SiO₂/GaN (polar faces), Si atom (bonded to 3 O at 1.58 to 1.60 Å and 1 F at 1.68 Å; bonded to the added F; 2.0 Å into the amorphous SiO2 from the interface at the Ga face (0001) of GaN) at an O vacancy with added F (charge 0; spin moment 1 μB; 1.0 Å into the amorphous SiO2 from the interface at the Ga face (0001) of GaN) in a stack / PBEsol ΔSCF on HSE06 geometries (remark: atoms' shifts narrowly missed their lab check; one small model of the interface; the frozen core made Si's shifts 12% too large in test molecules) / initial-state contribution to the Si 2p core-level shift relative to the same atom without the defect 0.74 eV / final-state component of the Si 2p CLS vs. the same atom in the defect-free cell 0.13 eV
α-Al₂O₃ (surface orientation (1-102), no adsorbates), ordered monolayer of the sulfonic acid C10H5F17O3S (R-SO3H → RSO3* + H*, R = 1H,1H,2H,2H-perfluorodecyl, H* on a surface anion), 3.08 molecules per square nanometre, with 3 in the computational cell / rev-vdW-DF2 (remark: not checked against measurements) / reaction energy per molecule relative to the uncoated surface and gas-phase molecules (negative = favorable) -3.94 eV / area-normalised energy of reaction between the uncoated substrate and the vapour (negative when exothermic) -12.1 eV/nm²
a Ga dangling bond (backed by three As) near the interface of Al2O3 on In0.5Ga0.5As(110), 1.2 Å into the In0.5Ga0.5As from interface 1, the upper (110) face of In0.5Ga0.5As against Al2O3, total charge 0, reaction: Ga• + NH3 → Ga-NH2 + H / HSE06 + transition-state theory with a kT/h prefactor (remark: one path at one site in one model; the dangling bond's spin starts on another atom; the released atom ends up bonded, not free; not checked against measurements) / log10 of the forward rate constant (s⁻¹) from the ZPE-corrected barrier at 125 °C 0.9 / log10 of the forward rate constant (s⁻¹) from the ZPE-corrected barrier at 400 °C 6.0 / log10(k_reverse [s⁻¹]) at 125 °C, incl. ZPE -9.2 / log10(k_reverse [s⁻¹]) at 400 °C, incl. ZPE 0.1
Ge (Fd-3m) with Zn on 1.56% of the Ge sites (6.8×10²⁰ cm⁻³), periodic array of neutral dopants, at the undoped r2SCAN lattice, no spin-orbit coupling, conduction band edge taken at L / HSE06 on r2SCAN geometries (remark: this method missed its lab check; the Fermi level is uncertain) / shift of the absorption edge to higher energy 0.716 eV